Calculated properties

We ran DFT (r2SCAN) on CaPt5Sn2 (Immm) and found that its ratio of absorption cross-section to particle volume for a small sphere suspended in water at wavelengths of 400 to 700 nm is 18 μm²/μm³ and its ratio of absorption cross-section to particle volume for a small sphere suspended in water at wavelengths of 700 to 1350 nm is 5.0 μm²/μm³.
When TaS5 (P21/m) is calculated with r2SCAN+rVV10, the ratio of absorption cross-section to particle volume for a small sphere suspended in water at wavelengths of 400 to 700 nm is 10 μm²/μm³ and the ratio of absorption cross-section to particle volume for a small sphere suspended in water at wavelengths of 700 to 1350 nm is 5.0 μm²/μm³.
We ran DFT (r2SCAN) on hexagonal Ga3RhSc3Sn2 (P-62m) and found that its ratio of absorption cross-section to particle volume for a small sphere suspended in water at wavelengths of 400 to 700 nm is 9.9 μm²/μm³ and its ratio of absorption cross-section to particle volume for a small sphere suspended in water at wavelengths of 700 to 1350 nm is 3.3 μm²/μm³.
When trigonal CeCu2Si2Y (P-3m1) is calculated with DFT (r2SCAN), the ratio of absorption cross-section to particle volume for a small sphere suspended in water at wavelengths of 400 to 700 nm is 21 μm²/μm³ and the ratio of absorption cross-section to particle volume for a small sphere suspended in water at wavelengths of 700 to 1350 nm is 4.9 μm²/μm³.
We ran DFT (r2SCAN) on LaFe3Si2 (P63/mmc) and found that its ratio of absorption cross-section to particle volume for a small sphere suspended in water at wavelengths of 400 to 700 nm is 19 μm²/μm³ and its ratio of absorption cross-section to particle volume for a small sphere suspended in water at wavelengths of 700 to 1350 nm is 6.2 μm²/μm³.
When rhombohedral Ir3La8PTe4 (R-3m) is calculated with r2SCAN+rVV10, the ratio of absorption cross-section to particle volume for a small sphere suspended in water at wavelengths of 400 to 700 nm is 7.9 μm²/μm³ and the ratio of absorption cross-section to particle volume for a small sphere suspended in water at wavelengths of 700 to 1350 nm is 6.2 μm²/μm³.
When Sr2RhCu3 (Fmmm) is calculated with DFT (r2SCAN), the ratio of absorption cross-section to particle volume for a small sphere suspended in water at wavelengths of 400 to 700 nm is 17 μm²/μm³ and the ratio of absorption cross-section to particle volume for a small sphere suspended in water at wavelengths of 700 to 1350 nm is 7.2 μm²/μm³.
We ran DFT (r2SCAN) on Ba3CaPt (Pm-3m) and found that its ratio of absorption cross-section to particle volume for a small sphere suspended in water at wavelengths of 400 to 700 nm is 42 μm²/μm³ and its ratio of absorption cross-section to particle volume for a small sphere suspended in water at wavelengths of 700 to 1350 nm is 7.8 μm²/μm³.